First-principles data

* HfO2 [Pca21], Ti on Hf's site next to a vacancy of Hf: PBE0 (remark: Ti_Hf–v_Hf(-6) may not be converged; Ti_Hf–v_Hf can rearrange into a lower defect; v_Hf(-4) may not be converged; v_Hf can rearrange into a lower defect) binding energy (positive if they attract) (Ti_Hf(-2) + v_Hf(-4) → Ti_Hf–v_Hf(-6)) -0.96 eV